Compound & Space group & Case & Method & Remark & Ionization energy [eV] \\
\hline
cadmium zinc telluride (CdZn4Te5) & I-4 & (100) facet, 14.6-Å-thick slab & r2SCAN & - & 5.49 \\
indium gallium antimonide (InGaSb2) & Pmc21 & (010) facet, 7.7-Å-thick slab & MS2 & - & 4.61 \\
tin titanium oxide (SnTiO3) & P21/m & (010) facet, 7.5-Å-thick slab & optB86b-vdW & - & 6.08 \\
In2BiSbTe6 & Pm & freestanding sheet, 2 ML & PBEsol+D3 & doubtful & 4.64 \\
CdZnO2 & Pna21 & (010) surface, 13.7 Å film & HSE06 & - & 6.60 \\
KHI2(100) surface & I4/mcm & 3.9-Å-thick slab & HSE12s & - & 6.97 \\
SnAgBaNaSe4(100) surface & I-4 & 3.7-Å-thick slab & N12-SX & - & 6.18 \\
CuThPO(100) surface & P4/nmm & 7.7-Å-thick slab & HSEsol & - & 3.48 \\
magnesium tin zinc oxide (MgSn4ZnO6) & Cm & freestanding sheet, 2 ML & HSE06+D3 & doubtful & 5.15 \\
As2O3 & C2 & sheet, 3 layers & BEEF-vdW & - & 6.15 \\
PbClBr(110) surface & Pnma & 7.8-Å-thick slab & LDA & - & 6.93 \\
AlIn2N2As(100) surface & Imm2 & 3.7-Å-thick slab & PBEsol & - & 5.40 \\